{"formula": "orthorhombic AgZn5Au2La4", "sg": "Fmm2, orthorhombic", "xc": "r2SCAN+SOC", "remark": "doubtful: it includes the strain energy of another functional's geometry", "energy relative to the composition-weighted average of La2AuAg3 and La2AuZn3 in their Pmm2 forms [meV atom⁻¹]": -5.411}
{"formula": "La2AuZnAg2", "sg": "Cm", "xc": "r2SCAN", "remark": "doubtful: the cell and its end members may not have kept one structure", "energy relative to the composition-weighted average of La2AuAg3 and La2AuZn3 in their Pmm2 forms [meV atom⁻¹]": -8.539}
{"formula": "orthorhombic Ag3Zn3Au2La4", "sg": "Fmm2, orthorhombic", "xc": "MACE-MPA-0 (machine-learned potential)", "remark": "doubtful: the cell and its end members may not have kept one structure", "energy relative to the composition-weighted average of La2AuAg3 and La2AuZn3 in their Pmm2 forms [meV atom⁻¹]": -17.10}